Within PBEsol+U, the (10-11) surface of MgZn2N2 (P-3m1) (12.8 Å film) (remark: doubtful: it includes the strain energy of another functional's geometry) is found to have a surface energy per unit area of 1.50 J/m^2.
Within PET-OMat-S (machine-learned potential), the (100) surface of rutile VO2 (P42/mnm) (11.3 Å film) is found to have a surface energy per unit area of 1.03 J/m^2.
Within DFT-PBEsol, the (110) surface of SnAu (Pm-3m) (9.9 Å film) is found to have a surface energy per unit area of 0.49 J/m^2.
Within r²SCAN+SOC, IST(100) (Immm, #71) (film thickness 8.6 Å) (remark: doubtful: it includes the strain energy of another functional's geometry) is found to have a surface energy per unit area of 0.35 J/m^2.
Within DFT (r2SCAN), CoGe2Zr3(001) (Pnma, #62) (film thickness 5.2 Å) is found to have a surface energy per unit area of 1.76 J/m^2.
BiCaIO2(100) (I4mm, #107) (film thickness 9.9 Å) was studied in DFT-PBEsol, where its surface energy per unit area equals 0.77 J/m^2.
AgBiF4(101) (P4/mmm, #123) (film thickness 9.8 Å) was studied in PET-MAD-S 1.6 (machine-learned potential), where its surface energy per unit area equals 0.36 J/m^2.
AgAlGa3(10-10) (P6_3mc, #186) (film thickness 7.7 Å) was studied in hybrid DFT (HSE06) (remark: doubtful: it includes the strain energy of another functional's geometry), where its surface energy per unit area equals 0.65 J/m^2.
Within DFT-PBEsol, 2H-CuO2Y(11-20) (P6_3/mmc, #194) (film thickness 7.0 Å) is found to have a surface energy per unit area of 1.01 J/m^2.
Cu2MgSe3SiTe(010) (Cm, #8) (film thickness 16.3 Å) was studied in DFT-PBEsol, where its surface energy per unit area equals 0.53 J/m^2.
Within PET-OMAD-S (machine-learned potential), the (100) surface of Ti3Pd7 (C2/m) (6.9 Å film) is found to have a surface energy per unit area of 2.00 J/m^2.
Mo8TaW3(001) (Immm, #71) (film thickness 4.7 Å) was studied in DFT-PBEsol, where its surface energy per unit area equals 3.84 J/m^2.
BaIr(11-20) (R-3m, #166) (film thickness 6.5 Å) was studied in DFT (LDA) (remark: doubtful: it includes the strain energy of another functional's geometry), where its surface energy per unit area equals 1.04 J/m^2.
Within hybrid DFT (HSE06), CsMoO3(001) (P2_1/m, #11) (film thickness 14.2 Å) (remark: doubtful: it includes the strain energy of another functional's geometry) is found to have a surface energy per unit area of 0.09 J/m^2.
Ni3Pd(11-20) (R-3m, #166) (film thickness 5.1 Å) was studied in hybrid DFT (HSE06) (remark: doubtful: it includes the strain energy of another functional's geometry), where its surface energy per unit area equals 1.54 J/m^2.
Within DFT (r2SCAN), ordered Zr0.5Ti0.5Fe(110) (P4/mmm, #123) (film thickness 4.3 Å) (remark: doubtful) is found to have a surface energy per unit area of 1.78 J/m^2.
Ba4BrHN2(11-20) (R-3m, #166) (film thickness 4.0 Å) was studied in DFT (LDA) (remark: doubtful: it includes the strain energy of another functional's geometry), where its surface energy per unit area equals 0.50 J/m^2.
ordered Mg0.25Cd0.5Hg0.25Te(11-20) (R3m, #160) (film thickness 4.6 Å) was studied in hybrid DFT (HSE06), where its surface energy per unit area equals 0.19 J/m^2.
BiNSr2Zn(010) (P2_1/m, #11) (film thickness 8.4 Å) was studied in SCAN+rVV10 (remark: doubtful: it includes the strain energy of another functional's geometry), where its surface energy per unit area equals 0.89 J/m^2.
Co2Ga2Y(100) (P4/nmm, #129) (film thickness 6.0 Å) was studied in DFT-PBEsol, where its surface energy per unit area equals 1.74 J/m^2.
AuSbTe(110) (C2/c, #15) (film thickness 12.6 Å) was studied in DFT (r2SCAN), where its surface energy per unit area equals 0.21 J/m^2.
CoNi3(11-20) (P-6m2, #187) (film thickness 3.7 Å) was studied in DFT-PBEsol, where its surface energy per unit area equals 2.79 J/m^2.
Within HSEsol, Mo5NbW4(101) (P4/mmm, #123) (film thickness 9.3 Å) (remark: doubtful: it includes the strain energy of another functional's geometry) is found to have a surface energy per unit area of 4.14 J/m^2.
AuBi2Te(11-20) (R-3m, #166) (film thickness 6.3 Å) was studied in SOGGA, where its surface energy per unit area equals 0.53 J/m^2.
Within PET-OMat-S (machine-learned potential), CoPtW(110) (Imm2, #44) (film thickness 10.9 Å) is found to have a surface energy per unit area of 2.16 J/m^2.
Within DFT (LDA), the (001) surface of Sc6Ru5Ag (Immm) (20.2 Å film) (remark: doubtful: it includes the strain energy of another functional's geometry) is found to have a surface energy per unit area of 2.32 J/m^2.
Within r²SCAN+rVV10, the (11-20) surface of Pb3Sn2Se4Te (R3m) (4.3 Å film) (remark: doubtful: it includes the strain energy of another functional's geometry) is found to have a surface energy per unit area of 0.30 J/m^2.
AgCd2GaS4(100) (I-42m, #121) (film thickness 14.4 Å) was studied in PET-OMAD-S (machine-learned potential), where its surface energy per unit area equals 0.65 J/m^2.
Within optB86b-vdW, Al3NbRu6Ti2(10-10) (P-3m1, #164) (film thickness 11.1 Å) (remark: doubtful: it includes the strain energy of another functional's geometry) is found to have a surface energy per unit area of 2.90 J/m^2.
H6IrNaRa(110) (F-43m, #216) (film thickness 5.6 Å) was studied in DFT-PBEsol, where its surface energy per unit area equals 0.34 J/m^2.
Within DFT-PBEsol, AgCuGe2La(100) (I-4m2, #119) (film thickness 8.5 Å) is found to have a surface energy per unit area of 1.34 J/m^2.
Within DFT-PBEsol, the (001) surface of PuAs (Fm-3m) (11.5 Å film) is found to have a surface energy per unit area of 0.97 J/m^2.